Computed values

formula  space group  functional  colour CIELAB (L*)  colour CIELAB (a*)  colour CIELAB (b*)  colour CIELAB (C*)
ZrTaB3  Cmcm  r²SCAN  77  0.00  3  3